## RuAl (space group Pm-3m), free-standing 1.9 nm thick (110) film, 9 atomic layers, with 7.9 H atoms/nm² adsorbed in an ordered layer on the top face
r²SCAN results
vertical distance of hydrogen above the slab's uppermost atom: 0.97 Å
d_min(H_ads–Ru): 1.82 Å
d_min(H_ads–Al): 2.06 Å

## Ir (space group Fm-3m), isolated 0.77 nm thick (100) slab, 4 atomic layers thick, top surface covered by an ordered hydrogen overlayer at 6.7 atoms nm⁻²
r²SCAN results
vertical distance of hydrogen above the slab's uppermost atom: 1.15 Å
d_min(H_ads–Ir): 1.79 Å

## NiAl (space group Pm-3m), isolated 1.07 nm thick (111) slab, 13-atomic-layer slab, Al termination on both surfaces, ordered H overlayer adsorbed on the upper one at a coverage of 7.1 atoms/nm²
r²SCAN results
vertical distance of hydrogen above the slab's uppermost atom: 0.78 Å
d_min(H_ads–Ni): 1.56 Å
d_min(H_ads–Al): 1.85 Å